| compound | case | theory | remark | result |
|---|---|---|---|---|
| polar orthorhombic (Pca2_1) Hf0.5Zr0.5O2, Si on 3.12% of cation sites, uncompensated O vacancies on 1.56% of O sites | fully relaxed (zero stress), one Zr16Hf15SiO63 SQS realization, single ferroelectric domain, Voigt axes 1 ∥ long lattice vector and 3 ∥ P counted from fluorite | DFT (LDA) | not checked against measurements | elastic stiffness C11 376 GPa; elastic stiffness C22 371 GPa; elastic stiffness C33 368 GPa; elastic stiffness C23 124 GPa; elastic stiffness C13 116 GPa; elastic stiffness C12 143 GPa |
| third transition state in the aqueous cleavage of the Si-O bond of Si(OSiH3)2Cl-OSiH3 (a cluster model of SiO2) by water | 3 further explicit waters, in pure water, associative path; at this point: H transfer | ωB97M-V/SMD//B3LYP-D4 | - | Wiberg bond order between the central Si and the leaving O 0.43; net atomic charge of the silicon centre from intrinsic atomic orbitals 1.77 e; IAO charge on the leaving O -0.90 e |